compound, symmetry, method, remark, result
orthorhombic RuSc3B7, Cmcm, linear response in r2SCAN, -, electron-phonon coupling λ 0.29
trigonal dysprosium oxysulfide, P-3m1, r2SCANh, 4f levels left out, computed band gap 4.02 eV